Computed values

Q: What does transition-state theory on rev-vdW-DF2//r2SCAN+rVV10 give for the reaction [C2H5O]* + MoO2Cl2 → Cl* + [C2H5O]MoO2Cl at a full inhibitor layer of ethanol (bound by EtOH + OH* → C2H5O* + H2O; 3.4 per nm²), less one molecule per cell, on amorphous SiO2 film surface with an areal OH density of 4.1/nm² (surface cell area 1.45 nm², p = 10 Pa) (remark: not checked against measurements; one patch of a glass that a learned potential made; the slab has a lower form; with estimated vibrations)?
A: The log10 of the first-order rate constant for reaction of the adsorbed species, in s⁻¹, at 400 °C is 3.7.